DFT results

When CuZnBS3 in C2221 is calculated with r2SCAN, the net magnetization is 0.0 μB/atom.
When InVMoO7 in R3m is calculated with r2SCAN, the net magnetization is 0.0 μB/atom.